First-principles data

crystal & symmetry & theory & result \\
\hline
SrLaPd$_{2}$Sb$_{2}$ & No. 164 & DFT-HSE06 & C$_{33}$ 85.90 GPa; C$_{44}$ 29.00 GPa; ν (Hill average) 0.319; longitudinal acoustic velocity (polycrystalline average) 3.864 km s⁻¹; aggregate shear-wave velocity V$_{S}$ 1.993 km s⁻¹; θ$_{D}$ from elastic constants 223.2 K \\
ordered CdGe$_{0.5}$Si$_{0.5}$As$_{2}$ & No. 121 & DFT-PBEsol & C$_{33}$ 96.52 GPa; C$_{44}$ 34.42 GPa; largest normal-mode wavenumber at the simulation cell's Brillouin-zone center 372.9 cm^-1; ν (Hill average) 0.329; longitudinal acoustic velocity (polycrystalline average) 4.195 km s⁻¹; aggregate shear-wave velocity V$_{S}$ 2.118 km s⁻¹ \\
Sr$_{2}$CaLaIr & No. 123 & DFT-HSE06 & C$_{33}$ 89.29 GPa; C$_{44}$ 17.06 GPa; ν (Hill average) 0.264; longitudinal acoustic velocity (polycrystalline average) 3.497 km s⁻¹; aggregate shear-wave velocity V$_{S}$ 1.981 km s⁻¹; θ$_{D}$ from elastic constants 190.8 K \\
Ta2W3CN4 & P-6m2 & DFT-PBEsol & C$_{33}$ 745.6 GPa; C$_{44}$ 119.2 GPa; ν (Hill average) 0.299; longitudinal acoustic velocity (polycrystalline average) 6.207 km s⁻¹; aggregate shear-wave velocity V$_{S}$ 3.326 km s⁻¹; θ$_{D}$ from elastic constants 506.5 K \\
BaCa$_{2}$PBi & No. 99 & DFT-PBEsol & C$_{33}$ 27.34 GPa; C$_{44}$ 8.53 GPa; ν (Hill average) 0.298; longitudinal acoustic velocity (polycrystalline average) 3.305 km s⁻¹; aggregate shear-wave velocity V$_{S}$ 1.772 km s⁻¹; θ$_{D}$ from elastic constants 176.6 K \\
Hf2NbC2N & I4mm & DFT-PBEsol & C$_{33}$ 590.0 GPa; C$_{44}$ 164.4 GPa; orientationally averaged unscreened plasma frequency 5.851 eV; ab-plane unscreened plasma frequency 6.537 eV; bare c-axis plasma frequency ω$_{p}$,c 4.152 eV; direction-averaged resistivity scaling figure of merit (ρ$_{0λ}$) 10.76 10⁻¹⁶ Ω m² \\
ordered Cd$_{0.5}$Zn$_{0.5}$Al$_{2}$O$_{4}$ & No. 160 & DFT-PBEsol & C$_{33}$ 330.9 GPa; C$_{44}$ 55.60 GPa; ν (Hill average) 0.331; longitudinal acoustic velocity (polycrystalline average) 7.649 km s⁻¹; aggregate shear-wave velocity V$_{S}$ 3.841 km s⁻¹; θ$_{D}$ from elastic constants 593.5 K \\
Ag$_{2}$MgSnCl$_{6}$ & No. 146 & PBE0 & C$_{33}$ 44.17 GPa; C$_{44}$ 9.85 GPa; ν (Hill average) 0.388; longitudinal acoustic velocity (polycrystalline average) 3.628 km s⁻¹; aggregate shear-wave velocity V$_{S}$ 1.550 km s⁻¹; θ$_{D}$ from elastic constants 178.2 K \\
Sn$_{5}$Ge$_{4}$Pb$_{3}$ & No. 156 & DFT-PBEsol & C$_{33}$ 83.32 GPa; C$_{44}$ 17.63 GPa; ν (Hill average) 0.294; longitudinal acoustic velocity (polycrystalline average) 3.293 km s⁻¹; aggregate shear-wave velocity V$_{S}$ 1.780 km s⁻¹; θ$_{D}$ from elastic constants 186.1 K \\
TiTaGe & I4/mmm & DFT-PBEsol & C$_{33}$ 327.0 GPa; C$_{44}$ 56.31 GPa; ν (Hill average) 0.385 \\
W$_{3}$B$_{2}$ & No. 127 & DFT-PBEsol & C$_{33}$ 553.0 GPa; C$_{44}$ 230.9 GPa; ν (Hill average) 0.269; longitudinal acoustic velocity (polycrystalline average) 6.012 km s⁻¹; aggregate shear-wave velocity V$_{S}$ 3.378 km s⁻¹; θ$_{D}$ from elastic constants 497.7 K \\
Rh2In3 & P-3m1 & DFT-PBEsol & C$_{33}$ 248.7 GPa; C$_{44}$ 39.10 GPa; ν (Hill average) 0.337; longitudinal acoustic velocity (polycrystalline average) 4.502 km s⁻¹; aggregate shear-wave velocity V$_{S}$ 2.231 km s⁻¹; θ$_{D}$ from elastic constants 280.1 K \\
NbWS3Te & P3m1 & rVV10 & C$_{33}$ 65.67 GPa; C$_{44}$ 8.90 GPa; ν (Hill average) 0.280 \\
Sr$_{4}$ZnTl & No. 123 & DFT-HSE06 & C$_{33}$ 29.74 GPa; C$_{44}$ 14.00 GPa; ν (Hill average) 0.180; longitudinal acoustic velocity (polycrystalline average) 2.966 km s⁻¹; aggregate shear-wave velocity V$_{S}$ 1.854 km s⁻¹; θ$_{D}$ from elastic constants 177.4 K \\
Ti$_{4}$AlO$_{2}$S & No. 187 & DFT-PBEsol & C$_{33}$ 302.5 GPa; C$_{44}$ 128.7 GPa; ν (Hill average) 0.262; longitudinal acoustic velocity (polycrystalline average) 7.989 km s⁻¹; aggregate shear-wave velocity V$_{S}$ 4.536 km s⁻¹; θ$_{D}$ from elastic constants 652.5 K \\
FrBiCl$_{6}$ & No. 148 & DFT-PBEsol & C$_{33}$ 23.04 GPa; C$_{44}$ 1.81 GPa; ν (Hill average) 0.336; longitudinal acoustic velocity (polycrystalline average) 1.688 km s⁻¹; aggregate shear-wave velocity V$_{S}$ 0.838 km s⁻¹; θ$_{D}$ from elastic constants 88.67 K \\
Ta$_{2}$W$_{3}$Ge & No. 166 & DFT-PBEsol & C$_{33}$ 450.6 GPa; C$_{44}$ 98.34 GPa; orientationally averaged unscreened plasma frequency 3.049 eV; ab-plane unscreened plasma frequency 2.925 eV; bare c-axis plasma frequency ω$_{p}$,c 3.282 eV; direction-averaged resistivity scaling figure of merit (ρ$_{0λ}$) 28.55 10⁻¹⁶ Ω m² \\
ordered Mg$_{0.125}$Zn$_{0.875}$S & No. 156 & DFT-PBEsol & C$_{33}$ 138.6 GPa; C$_{44}$ 26.13 GPa; largest normal-mode wavenumber at the simulation cell's Brillouin-zone center 367.9 cm^-1; ν (Hill average) 0.320; longitudinal acoustic velocity (polycrystalline average) 5.460 km s⁻¹; aggregate shear-wave velocity V$_{S}$ 2.810 km s⁻¹ \\
MoRu$_{3}$Cu$_{2}$ & No. 123 & DFT-PBEsol & C$_{33}$ 264.1 GPa; C$_{44}$ 161.3 GPa; orientationally averaged unscreened plasma frequency 6.236 eV; ab-plane unscreened plasma frequency 6.933 eV; bare c-axis plasma frequency ω$_{p}$,c 4.531 eV; direction-averaged resistivity scaling figure of merit (ρ$_{0λ}$) 5.347 10⁻¹⁶ Ω m² \\
La3Tl2Ga & P-3m1 & DFT-PBEsol & C$_{33}$ 101.7 GPa; C$_{44}$ 17.43 GPa; ν (Hill average) 0.339; longitudinal acoustic velocity (polycrystalline average) 3.080 km s⁻¹; aggregate shear-wave velocity V$_{S}$ 1.520 km s⁻¹; θ$_{D}$ from elastic constants 165.9 K \\
AgRb2GaF6 & P-3m1 & DFT-PBEsol & C$_{33}$ 68.02 GPa; C$_{44}$ 3.80 GPa; ν (Hill average) 0.278; longitudinal acoustic velocity (polycrystalline average) 2.648 km s⁻¹; aggregate shear-wave velocity V$_{S}$ 1.469 km s⁻¹; θ$_{D}$ from elastic constants 183.1 K \\
ordered ZrS$_{0.5}$Se$_{0.5}$Te & No. 156 & r²SCAN+rVV10 & C$_{33}$ 33.70 GPa; C$_{44}$ 10.73 GPa; ν (Hill average) 0.228 \\
Ti$_{4}$Mo$_{4}$C$_{3}$N & No. 107 & DFT-PBEsol & C$_{33}$ 497.7 GPa; C$_{44}$ 109.1 GPa; ν (Hill average) 0.272; longitudinal acoustic velocity (polycrystalline average) 7.782 km s⁻¹; aggregate shear-wave velocity V$_{S}$ 4.354 km s⁻¹; θ$_{D}$ from elastic constants 629.7 K \\
Y$_{3}$Ni$_{2}$O$_{6}$ & No. 139 & DFT-r2SCAN & C$_{33}$ 271.8 GPa; C$_{44}$ 18.01 GPa; ν (Hill average) 0.344 \\
Mo2W5 & R-3m & DFT-PBEsol & C$_{33}$ 498.2 GPa; C$_{44}$ 158.6 GPa; ν (Hill average) 0.293; longitudinal acoustic velocity (polycrystalline average) 5.498 km s⁻¹; aggregate shear-wave velocity V$_{S}$ 2.974 km s⁻¹; θ$_{D}$ from elastic constants 395.6 K \\
ScTiNbAu & No. 99 & DFT-PBEsol & C$_{33}$ 177.0 GPa; C$_{44}$ 57.66 GPa; ν (Hill average) 0.348; longitudinal acoustic velocity (polycrystalline average) 4.482 km s⁻¹; aggregate shear-wave velocity V$_{S}$ 2.162 km s⁻¹; θ$_{D}$ from elastic constants 277.3 K \\
Sr$_{2}$IrCoSi$_{2}$ & No. 115 & DFT-PBEsol & C$_{33}$ 29.79 GPa; C$_{44}$ 25.09 GPa; ν (Hill average) 0.177; longitudinal acoustic velocity (polycrystalline average) 3.795 km s⁻¹; aggregate shear-wave velocity V$_{S}$ 2.377 km s⁻¹; θ$_{D}$ from elastic constants 275.3 K \\
Pb$_{3}$MgS$_{4}$ & No. 166 & DFT-PBEsol & C$_{33}$ 99.28 GPa; C$_{44}$ 46.30 GPa; ν (Hill average) 0.286; longitudinal acoustic velocity (polycrystalline average) 3.950 km s⁻¹; aggregate shear-wave velocity V$_{S}$ 2.164 km s⁻¹; θ$_{D}$ from elastic constants 250.3 K \\
Mg$_{3}$Au$_{2}$Ag$_{3}$ & No. 189 & DFT-PBEsol & C$_{33}$ 89.84 GPa; C$_{44}$ 38.93 GPa; ν (Hill average) 0.330; longitudinal acoustic velocity (polycrystalline average) 3.728 km s⁻¹; aggregate shear-wave velocity V$_{S}$ 1.877 km s⁻¹; θ$_{D}$ from elastic constants 240.4 K \\
OsCuAl & No. 129 & DFT-PBEsol & C$_{33}$ 215.0 GPa; C$_{44}$ 131.7 GPa; ν (Hill average) 0.281; longitudinal acoustic velocity (polycrystalline average) 5.337 km s⁻¹; aggregate shear-wave velocity V$_{S}$ 2.945 km s⁻¹; θ$_{D}$ from elastic constants 415.0 K \\
ThOsH$_{6}$ & No. 166 & PBEsol0 & C$_{33}$ 169.1 GPa; C$_{44}$ 58.09 GPa; ν (Hill average) 0.249; longitudinal acoustic velocity (polycrystalline average) 4.447 km s⁻¹; aggregate shear-wave velocity V$_{S}$ 2.571 km s⁻¹; θ$_{D}$ from elastic constants 419.3 K \\
NaCuHgSnS4 & I-4 & DFT-PBEsol & C$_{33}$ 62.22 GPa; C$_{44}$ 21.62 GPa; ν (Hill average) 0.369; longitudinal acoustic velocity (polycrystalline average) 3.924 km s⁻¹; aggregate shear-wave velocity V$_{S}$ 1.788 km s⁻¹; θ$_{D}$ from elastic constants 209.7 K \\